We ran r2SCAN on SrRhAs₂ (strontium rhodium arsenide) (space group Cmcm) and found that its maximum phonon frequency ω_max at the Gamma point (no NAC) is 230 cm⁻¹, its lowest optical phonon frequency is 66 cm⁻¹ and its phonon ω_rms is 143.6 cm⁻¹.

We ran r2SCAN on Ca₄GeN₄ (space group P1̄) and found that its bulk modulus K is 97 GPa.

When ilmenite-type NiMnO₃ (space group R3̄) is calculated with r²SCAN+U, the bulk modulus K is 206 GPa.

We ran an independent-particle absorption spectrum (r²SCAN, shifted to HSE06's gap) on stannite Cu₂ZnGeS₄ (space group I4̄2m) (gap: HSE06, wavelength: 589, thickness: 500) and found that its calculated optical absorption edge minus bandgap is 0.04 eV, its n(589 nm) is 2.93 and its birefringence at 589 nm is 0.345. When Cu2ZnGeS4 (phase not stated) is measured, the refractive index is 2.65 (at 886 nm, at photon energy 1.4 eV).

When SnTe (space group R3m) is calculated with r²SCAN+rVV10, quasi-harmonic to first order, the average linear thermal expansion coefficient from 300 to 1000 K calculated with r2SCAN is 9.1 10⁻⁶/K, the (∂P/∂T)_V at 300 K (r2SCAN) is 0.97 MPa/K, the Grüneisen parameter γ at 300 K (r2SCAN+vdW) is 0.761 and the mean linear thermal expansion coefficient at 300 K from r2SCAN is 9.1 10⁻⁶/K. In experiments on SnTe (cubic, Fm-3m), the linear thermal expansion coefficient is 21 10⁻⁶/K (270 K).

We ran phonons at Γ and the response to a field (r²SCAN) on spinel ZnGa₂O₄ (space group Fd3̄m) and found that its total (electronic + ionic) dielectric constant passed to AMSET is 10.5 and its effective polar-mode energy E_po is 77 meV.

We ran HSE06 on Mg₂CdSeS₂ (space group Cmc2₁) and found that its calculated minimum vertical gap between the valence and conduction bands is 3.44 eV and its calculated E_g^SOC is 3.36 eV.

When a (101̄2) slab of Ti-Sn compound Ti₅Sn₃ (space group P6₃/mcm) is calculated with r2SCAN, the surface energy σ is 1.48 J/m^2.

We ran r²SCAN+rVV10 on Sb₃AsTe₂ (space group C2/c) and found that its magnetic moment per atom is 0.00 μ_B/atom.

We ran r2SCAN on a (101̄0) slab of ScMn₆Si₆ (scandium manganese silicide) (space group P6/mmm) and found that its surface energy σ is 1.85 J/m^2.

We ran r2SCAN on Co₂Ge (cobalt germanide) (space group Pnma) and found that its median-to-maximum ratio of the plasma frequencies along the three principal axes is 0.85, its α_sol (flat surface) is 42 %, its daylight transmittance at a film thickness of 10 nm is 24.5 %, its plasmonic figure of merit −ε′/ε″ at 555 nm is 0.13, its reflectance at 555 nm is 55 % and its reflectance contrast between polarisations at 555 nm is 3 points.

We ran Meep, on r²SCAN on Sr₂Pd₅Sb₃ (strontium palladium antimonide) (space group Ibam) and found that its wire-grid polarisation extinction ratio for 248 nm light is 22.4 dB and its wire-grid polarizer transmittance at 248 nm is 44 %.

When La₂NF (space group R3̄m) is calculated with r2SCAN, the reflectance contrast between polarisations at 633 nm is 2 points, the avg. imaginary dielectric constant from band-to-band transitions (800–2500 nm) is 25.9, the spectrally averaged (700–1350 nm) volume-normalised absorption of a small nanosphere in water is 6.4 μm² per μm³ and the spectrally averaged (400–700 nm) volume-normalised absorption of a small nanosphere in water is 46.2 μm² per μm³.

When CaZrAs₂ (calcium zirconium arsenide) (space group R3̄m) is calculated with PBEsol, the ρ(300 K) is 29.8 uOhm cm.

We ran perturbation theory (r²SCAN) on Na₂UTeO₇ (space group Imma) (temperature: 900, bands: hse06, carriers: electrons, doping: 19) and found that its ε_∞ used in AMSET is 3.6.

We ran r2SCAN on MgSn₂O₅ (magnesium tin oxide) (space group Cmcm) and found that its integrated molar absorption coefficient of the strongest IR line is 988 km/mol per formula unit, its ΣI_IR/V (all modes) is 51.14 km/mol per Å³, its relative contribution of the strongest band to the total infrared intensity is 19 % and its maximum phonon frequency ω_max at the Gamma point (no NAC) is 754 cm⁻¹.